Within r²SCAN+rVV10, amorphous zinc gallium oxide (Zn0.66Ga0.34O1.17) (remark: a learned potential made the glass) is found to have a harmonic vibrational heat capacity per unit mass at 100 K of 0.231 J g⁻¹ K⁻¹, a harmonic vibrational heat capacity per unit mass at 150 K of 0.327 J g⁻¹ K⁻¹, a harmonic vibrational heat capacity per unit mass at 200 K of 0.401 J g⁻¹ K⁻¹, a harmonic vibrational heat capacity per unit mass at 250 K of 0.455 J g⁻¹ K⁻¹, a harmonic vibrational heat capacity per unit mass at 300 K of 0.494 J g⁻¹ K⁻¹ and a harmonic vibrational heat capacity per unit mass at 400 K of 0.544 J g⁻¹ K⁻¹.

a-(Al0.5B0.5)2O3 was studied in r²SCAN+rVV10 (remark: a learned potential made the glass), where its harmonic vibrational heat capacity per unit mass at 100 K equals 0.270 J g⁻¹ K⁻¹, its harmonic vibrational heat capacity per unit mass at 150 K equals 0.441 J g⁻¹ K⁻¹, its harmonic vibrational heat capacity per unit mass at 200 K equals 0.593 J g⁻¹ K⁻¹, its harmonic vibrational heat capacity per unit mass at 250 K equals 0.724 J g⁻¹ K⁻¹, its harmonic vibrational heat capacity per unit mass at 300 K equals 0.833 J g⁻¹ K⁻¹ and its harmonic vibrational heat capacity per unit mass at 400 K equals 0.998 J g⁻¹ K⁻¹.